CrSnO4 in C2/m; r2SCAN+U; C11: 418 GPa; C12: 4.4 GPa; C13: 130 GPa; C22: 451 GPa; C23: 178 GPa; C33: 469 GPa